Nb cluster with 6 atoms on a free-standing MoS2 single layer containing V_S at one in 16 top S sites (lowest form found, unreacted with the surface) was studied in PBEsol (remark: the same calculation in r2SCAN+rVV10 missed its lab check; rests on an intact structure that is metastable against reacting with the surface; the program warned about an electronic state), where its per-atom atomisation energy of the adsorbed cluster into gas-phase atoms, leaving the clean slab equals 5.96 eV.
Nb_5 on clean MgO(100) (lowest form found, unreacted with the surface) was studied in PBEsol (remark: the same calculation in r2SCAN+rVV10 missed its lab check; the program warned about an electronic state), where its per-atom atomisation energy of the adsorbed cluster into gas-phase atoms, leaving the clean slab equals 5.11 eV.
Within HSE06+D3(BJ)//r2SCAN+rVV10, a 2-atom Mo cluster on bare GaAs(110) (lowest form found, including any reaction with the surface) (remark: the same calculation in r2SCAN+rVV10 missed its lab check; an atom lies within the surface; it reacts with the surface, and a lower structure may well be missing) is found to have a per-atom atomisation energy of the adsorbed cluster into gas-phase atoms, leaving the clean slab of 3.71 eV.
a supported Ru cluster (2 atoms) on clean TiO2(110) in the rutile structure (lowest form found, unreacted with the surface) was studied in HSE06+D3(BJ)//r2SCAN+rVV10 (remark: the same calculation in r2SCAN+rVV10 missed its lab check; depends on the slab's thickness), where its per-atom atomisation energy of the adsorbed cluster into gas-phase atoms, leaving the clean slab equals 2.97 eV.